When GeCSn6 (Cmm2, #35) is calculated with GFN1-xTB (tight binding), the volume is 28.2 Å³ per atom.
We ran r²SCAN+D3(BJ) on Zr2TiS2Se4 (P3m1) (-2% biaxial strain in the (0001) plane) and found that its lattice constant a is 3.599 Å, its lattice constant c is 18.20 Å, its density is 4.965 g/cm³, its mean distance to the nearest neighbour is 2.587 Å, its shortest distance from S to its first shell of neighbours is 2.548 Å and its longest distance from S to its first shell of neighbours is 2.548 Å.
We ran LAK on Ca6VSO7 (F-43m) and found that its net magnetic moment is 0.07 μB per atom.
We ran r²SCAN+D3(BJ) on InTe (indium monotelluride) (Fm-3m, #225) (uniaxial [110] strain of +2%) and found that its density of states within about 0.2 eV of the Fermi level is 0.457 states/eV per atom, its mean Fermi velocity is 9.816 10⁵ m/s, its energy relative to the unstrained cell is 1.523 meV/atom and its uniaxial stress, positive in tension is 0.842 GPa.